Simulation summary

Crystal & Symmetry & Case & experiment & Theory & Remark & Result \\
\hline
tetragonal CoNiSi$_4$ & P4/mmm & [001] axis strained by +2%, remaining dimensions unchanged & - & DFT (PBEsol) & - & near-Fermi-level density of states (DOS, window half-width ≈ 0.2 eV) 0.216 states/eV per atom \\
NiY2O4 & I4/mmm & - & - & DFT (PBEsol) & - & near-Fermi-level density of states (DOS, window half-width ≈ 0.2 eV) 0.230 states/eV per atom; spin polarization P close to the Fermi level -58.33 %; largest on-site spin moment 0.423 Bohr magnetons \\
hexagonal GdCu$_5$ & P6/mmm & - & - & PBE+U & - & near-Fermi-level density of states (DOS, window half-width ≈ 0.2 eV) 0.558 states/eV per atom; spin polarization P close to the Fermi level 15.41 % \\
cubic Na (sodium) & Im$\bar{3}$m & - & - & DFT (PBEsol) & - & near-Fermi-level density of states (DOS, window half-width ≈ 0.2 eV) 0.457 states/eV per atom; mean carrier speed at the Fermi energy 10.70 10⁵ m/s \\
Nd2NiO4 & I4/mmm & at 3 GPa & - & DFT (PBE) & not the ground state; doubtful & near-Fermi-level density of states (DOS, window half-width ≈ 0.2 eV) 0.509 states/eV per atom; spin polarization P close to the Fermi level 48.76 % \\
cubic Cu$_2$NiSn & Fm$\bar{3}$m & - & - & optB86b-vdW & - & near-Fermi-level density of states (DOS, window half-width ≈ 0.2 eV) 0.423 states/eV per atom; mean carrier speed at the Fermi energy 7.590 10⁵ m/s \\
KNiFeAs2 & I-4m2 & - & - & DFT (PBEsol) & - & near-Fermi-level density of states (DOS, window half-width ≈ 0.2 eV) 0.510 states/eV per atom \\
tetragonal cesium superoxide & - & (001) plane strained biaxially by -1.2% & - & DFT (PBEsol) & - & near-Fermi-level density of states (DOS, window half-width ≈ 0.2 eV) 2.094 states/eV per atom; mean carrier speed at the Fermi energy 0.997 10⁵ m/s; strain energy 1.714 meV per atom; avg. in-plane stress (+ = tension) -0.749 GPa \\
hexagonal Mo$_3$CrN$_4$ & P$\bar{6}$m2 & (0001) in-plane biaxial strain of +1.6%, no out-of-plane cell relaxation & - & DFT (PBEsol) & - & near-Fermi-level density of states (DOS, window half-width ≈ 0.2 eV) 0.542 states/eV per atom; strain energy 12.38 meV per atom; avg. in-plane stress (+ = tension) 12.55 GPa \\
monoclinic Cu$_2$Ni$_3$Sn$_2$ & Cm & - & - & DFT (PBEsol) & - & near-Fermi-level density of states (DOS, window half-width ≈ 0.2 eV) 0.629 states/eV per atom \\
orthorhombic Hg$_3$SiTe & Pmmm & - & - & WC & doubtful & near-Fermi-level density of states (DOS, window half-width ≈ 0.2 eV) 0.283 states/eV per atom \\
PbMgTa2N4 & I-4m2 & - & - & optB88-vdW & - & near-Fermi-level density of states (DOS, window half-width ≈ 0.2 eV) 0.427 states/eV per atom \\
cubic Fe (iron) & Fm$\bar{3}$m & - & Fe (Im-3m): Young's modulus = 197 GPa (refined iron); Fe (bcc, Im-3m): shear modulus = 81.6 GPa & r2SCAN meta-GGA & doubtful & near-Fermi-level density of states (DOS, window half-width ≈ 0.2 eV) 1.593 states/eV per atom; mean carrier speed at the Fermi energy 3.791 10⁵ m/s; Hill-averaged shear modulus G$_H$ 184.3 GPa; Young's modulus (Voigt–Reuss–Hill average) 463.0 GPa; c$_{11}$ 457.1 GPa; c$_{12}$ 245.7 GPa \\
tetragonal NaIrSi$_3$ & I4mm & - & - & LAK & - & near-Fermi-level density of states (DOS, window half-width ≈ 0.2 eV) 0.327 states/eV per atom \\
hcp ruthenium & P6$_3$/mmc & P = 5 GPa & - & MS2 & - & near-Fermi-level density of states (DOS, window half-width ≈ 0.2 eV) 0.764 states/eV per atom; mean carrier speed at the Fermi energy 6.733 10⁵ m/s \\
hexagonal Mn$_6$GaBi & P$\bar{6}$m2 & [0001] axis strained by +1.6%, remaining dimensions unchanged & - & DFT (PBE) & - & near-Fermi-level density of states (DOS, window half-width ≈ 0.2 eV) 0.898 states/eV per atom; spin polarization P close to the Fermi level -3.77 %; largest on-site spin moment 1.943 Bohr magnetons \\